DFT results

Q: What does r2SCAN give for ZrNi2Ge3 in I4/mmm?
A: The absorptive part of the interband relative permittivity at 3 eV is 18 and the absorptive part of the interband relative permittivity at 5 eV is 12.